DFT results

crystal	method	remark	electronic energy change of the reaction, ΔE [eV]	reaction free energy ΔG(T = 200 °C, p_i = 1 bar for each gas) [eV]	reaction free energy ΔG(T = 300 °C, p_i = 1 bar for each gas) [eV]	reaction free energy ΔG(T = 400 °C, p_i = 1 bar for each gas) [eV]
reaction 1/2 W(s) + SiH4(g) → 1/2 WSi2(s) + 2 H2(g)	rev-vdW-DF2	not checked against measurements	-0.68	-1.17	-1.27	-1.36